Simulation summary

Q: What does r²SCAN give for a missing oxygen atom in bixbyite yttrium sesquioxide (charge 0) (remark: leaves out electrons in basins with no nucleus)?
A: The 2-atom average QTAIM charge for the lower-valued of 2 kinds of Y site 2.3 Å from the defect centre is 1.94 e, the Bader charge of one Y atom 2.3 Å from the defect center (higher value of the 2 types at that distance) is 2.02 e, the Q_Y (Bader, single atom at r = 2.4 Å from the defect centre) is 2.06 e, the mean Bader charge per atom for 4 O atoms lying 2.9 Å from the defect center is -1.48 e, the Q_O (Bader, single atom at r = 3.1 Å from the defect centre) is -1.49 e and the mean Bader charge per atom for 4 O atoms lying 3.5 Å from the defect center is -1.47 e.